{"formula": "amorphous phase of GeSe", "case": "reaction Ge-Se + NH3 → Ge-NH2 + H-Se of one molecule with one Ge-Se bond, in the product state after cleavage of one typical Ge–Se bond (length 2.4 Å, Ge–Se–Ge angle 98°, Ge center bound to 4 Se, departing Se to 2 Ge)", "xc": "r2SCAN+rVV10", "remark": "a learned potential made the glass", "internuclear distance r between the attacked germanium and the leaving selenium [Å]": 3.38, "Ge–N distance (attacked atom to the molecule's N) [Å]": 1.86, "distance between the N of the molecule and the transferred H [Å]": 3.27, "distance between the leaving Se and the transferred H [Å]": 1.49}
{"formula": "amorphous Ga-Zn oxide (Ga:Zn = 1:5)", "case": "Zn atom (neighbours O at 1.89 and 1.95 Å; nearest metal Zn at 2.65 Å; 2.07 Å from the defect) with the most spin in its sphere at an O vacancy holding one H (charge 0; as H on metal; the missing O was bonded to 4 Zn; nearest metals Zn at 1.9 Å, Zn at 2.0 Å, Zn at 2.1 Å, Zn at 2.4 Å and Zn at 3.6 Å)", "xc": "HSE06 on r2SCAN geometries", "remark": "not checked against measurements; a learned potential made the glass; the isotropic part lacks core polarization; this form is never the stable one in HSE06", "⁶⁷Zn isotropic hf coupling [MHz]": 452, "smallest-magnitude ⁶⁷Zn A-tensor principal component [MHz]": 440, "zinc-67 principal hyperfine parameter A of intermediate magnitude [MHz]": 443, "principal value of A(⁶⁷Zn) with the largest magnitude [MHz]": 474}
{"formula": "amorphous In-Ga-Zn oxide (In:Ga:Zn = 1:3:2)", "case": "Ga atom (with a share of the trapped electrons; neighbours O at 1.90, 1.91 and 1.96 Å; nearest metal Zn at 2.43 Å; 1.75 Å from the defect) at an O vacancy with one H 3.9 Å away (charge -1; as H on metal; the missing O was bonded to 2 Ga and 1 Zn; the metals nearest to the vacant site are Zn at 1.2 Å, Ga at 1.8 Å, Ga at 2.2 Å, Zn at 3.1 Å and Zn at 3.6 Å)", "xc": "r2SCAN ΔSCF", "remark": "not checked against measurements; a learned potential made the glass; metals trap two of the electrons, and in HSE06 such forms are almost never as stable as charge +1; includes a lasting rearrangement of the glass; without the cell's charged background, about 0.2 eV higher per unit of positive charge", "core-electron binding energy shift ΔCEBE of Ga 2p from the Ga mean in the defect-free film [eV]": -0.45}
{"formula": "C dangling bond (backed by three Si) with added SH near the interface of Al2O3 on 4H-SiC(0001)", "case": "1.1 Å inside 4H-SiC from interface 2, Al2O3/4H-SiC on the (000-1) C face", "xc": "HISS", "remark": "one site in one model; the glass itself may hold the carrier; a lower structure may be missing; the passivant doesn't stay bonded at the defect; the defect moves or rebonds away from this site; its depth differs with its charge; the same calculation in HSE06 missed its lab check", "(-1/-2) charge transition level above the VBM of 4H-SiC [eV]": 3.37}
{"formula": "Si vacancy with added H near the interface of SiO2 on Si(001) (model 2)", "case": "at a depth of 2.7 Å in the Si from interface 1", "xc": "HSE06", "remark": "one site in one model", "net spin magnetic moment in charge state -1 [μ_B]": 0.00, "shortest bond length of the H atom, to Si, charge state -1 [Å]": 1.505, "IAO partial charge on H (charge state -1) [e]": -0.08}
{"formula": "zinc-blende GaAs", "sg": "F-43m", "case": "N on As's site next to Se on As's site, charge 0, spin 1/2, about Cs symmetry, nucleus: Ga with 4 As at 2.45 to 2.47 Å, 4.31 Å from the atom with the most spin, mean of 2 alike", "xc": "DD-PBE0 on HSE06 geometries", "remark": "this charge is never the stable one; the cell is far too small for this state", "∫(ρ↑ − ρ↓) dV over the atom's Voronoi cell [electrons]": 0.021}
{"formula": "rhombohedral perovskite LaAlO3", "case": "As_La center, μ_i = μ_i(pure element) for every species", "xc": "r2SCAN with HSE06 band edges", "remark": "not checked against measurements", "formation energy ΔE_f with the Fermi level at the center of the bandgap [eV]": 8.30, "equilibrium charge state for a mid-gap Fermi level [e]": 0.00}
{"formula": "wurtzite AlN", "case": "(Zr_Al + Sc_Al) complex, charge 0, spin 1/2, about C1 symmetry, nucleus: Al with 4 N at 1.86 to 1.91 Å, 3.08 Å from the atom with the most spin", "xc": "HSE06", "remark": "the isotropic part lacks core polarization", "smallest-magnitude principal value of the ²⁷Al hyperfine tensor [MHz]": 4.92, "intermediate-magnitude principal component of A(²⁷Al) [MHz]": -7.01, "largest-magnitude principal component of A(²⁷Al) [MHz]": -7.17}